Simulation summary

According to SevenNet-l3i5 (machine-learned potential), HgHfO3 (space group No. 167) has a volume of 13.3 Å³ per atom.

According to HLE16, wurtzite InN (space group P63mc) (+1.5% uniaxial strain along [1-100]) has a calculated smallest direct gap of 0.574 eV. Experiment gives unstrained InN (P63mc) a band gap of 0.7 eV (approximate).

At the HSE06 level, strontium hexafluorozirconate (SrZrF6) (space group No. 225) shows a calculated smallest direct gap of 9.337 eV, a shear modulus (Hill average) of 18.92 GPa, a Young's modulus (Hill average) of 50.35 GPa and a Poisson's ratio (Hill average) of 0.331.

According to PET-OMAD-S (machine-learned potential), Zn3PdAg (space group No. 15) (at 5 GPa) has a volume of 13.8 Å³ per atom.

According to r2SCAN, ScCu4Al (space group No. 216) (remark: doubtful) has a phonon-limited resistivity at 300 K of 34.5 μΩ cm.

According to vdW-DF, CrIr3 (space group No. 221) has a calculated band gap of 0.00 eV.

According to HSE06+BSE, BeZn2S3 (space group No. 44) (at 3 GPa) has a refractive index at 589 nm with excitons of 2.606.

According to r2SCAN, Fr2CdH4 (space group No. 139) has a volume of 21.5 Å³ per atom.

According to MS-PBEl, HfTiWSi6 (space group P2) has a calculated band gap of 0.00 eV.

According to PBEsol, P2SSe2 (space group No. 71) has a shear modulus (Hill average) of 41.74 GPa, a Young's modulus (Hill average) of 104.3 GPa, a highest zone-centre vibration of the computed cell of 330.1 cm⁻¹, a Poisson's ratio (Hill average) of 0.249, a longitudinal speed of sound in a polycrystal of 5.283 km/s and a transverse speed of sound in a polycrystal of 3.054 km/s.

At the Stillinger-Weber (force field) level, CdHgZn6Te8 (space group No. 156) (remark: without LO-TO splitting) shows a highest zone-center phonon of 275 cm⁻¹.

According to AM05, Sb4GaNAs4 (space group I-4) has a formation energy of 0.23 eV per atom.